{"formula": "a-InGaZnO₄ at a low density of 4.75 g/cm³", "case": "In atom (bonded to 6 O at 2.10 to 2.25 Å), defect-free, quenched sample 6", "xc": "DFT-r2SCAN", "remark": "such values missed their lab check, which had only other elements; a learned potential made the glass", "indium-115 quadrupolar coupling C_Q [MHz]": -159, "asymmetry parameter η of the electric field gradient tensor": 0.28}
{"formula": "a-InGaO (In:Ga = 3:1)", "case": "In atom (bonded to 6 O; 3.67 Å from the defect) at an O vacancy holding one H (charge -1; as H on metal; the missing O was bonded to 3 In and 1 Ga; nearest metals Ga at 1.3 Å, In at 1.7 Å, In at 2.6 Å, In at 2.6 Å and In at 3.7 Å)", "xc": "LAK on r²SCAN geometries", "remark": "such values missed their lab check, which had only other elements; a learned potential made the glass; metals trap two of the electrons, and in HSE06 such forms are almost never as stable as charge +1; the sign means little, as η is near 1", "indium-115 quadrupolar coupling C_Q [MHz]": 151}